First-principles data

With hybrid DFT (HSE06), we obtain for tetragonal silver copper aluminum telluride (AgCuAl2Te4) (#82) (biaxially strained by +3% in the (100) plane, cell otherwise fixed) a calculated energy band gap of 1.79 eV.

Calculations on Ir6SiGe (I-42m) (+0.75% uniaxial strain along [001]) with hybrid DFT (HSE06) yield a calculated energy band gap of 0.00 eV.

Calculations on tetragonal Pd-Cu compound PdCu2 (#139) with DFT-PBEsol yield a calculated energy band gap of 0.00 eV.

With DFT (r2SCAN), we obtain for monoclinic Nb-Pt-Cu-Ni compound Nb6Pt3CuNi2 (#12) (at 5 GPa) a unit-cell parameter a of 9.698 Å, a unit cell dimension b of 5.461 Å, a lattice constant c of 6.778 Å, a crystal density of 12.25 g/cm3, a mean NN distance of 2.722 Å and a shortest Ni nearest-neighbour distance of 2.716 Å.

With PET-OMat-S (machine-learned potential), we obtain for monoclinic Hg6Se4TeS (#8) a V/N of 31.1 Å3/atom.

Calculations on cubic Mn-Cu-In compound MnCu4In (#216) (ε_[110] = +2%, uniaxial) with PET-OMat-S (machine-learned potential) yield a V/N of 14.2 Å3/atom.

Calculations on tetragonal La-Sc-Pd compound LaScPd2 (#123) with MACE-MPA-0 (machine-learned potential) yield an elastic stiffness constant C44 of 22.07 GPa, a ν_VRH of 0.344, a vL (polycrystal) of 3.671 km/s, a S-wave velocity of the polycrystalline material of 1.792 km/s and a Debye temperature from elastic constants of 216.6 K.

With DFT-PBEsol, we obtain for orthorhombic Ta-Pd-In compound TaPdIn (#63) an intrinsic resistivity at 300 K of 33.6 μΩ-cm.